Computed values

1. rutile (O₂Ti), aluminum substituting for titanium complexed with magnesium substituting for titanium, in the q = -3 charge state: r²SCAN (remark: such values missed their lab check, which had only other elements) Ti 2p core-electron binding energy shift ΔCEBE referenced to defect-free bulk (initial-state model, mean of 2 atoms at a distance of 3.1 Å from the defect centre) -0.36 eV, initial-state Ti 2p BE shift vs. pristine bulk (one atom at 4.4 Å from the defect center, lower-valued of 2 distinct environments there) -0.25 eV, initial-state Ti 2p core-level binding energy shift relative to the pristine crystal for an atom 4.4 Å from the defect center (higher value of 2 inequivalent site types at that distance) -0.01 eV